DFT results

WC gives the (100) surface of Ba2ScO4 (space group I4/mmm, no. 139) (8.3-Å-thick slab) an electronic density of states near the Fermi level (within about 0.2 eV) of 1.141 states/eV per atom. vdW-DF-cx gives the (11-20) surface of FeIr2 (space group P-3m1, no. 164) (6.7-Å-thick slab) an electronic density of states near the Fermi level (within about 0.2 eV) of 1.341 states/eV per atom, a DOS spin polarization near E_F of -3.83 % and a largest on-site spin moment of 3.033 μB.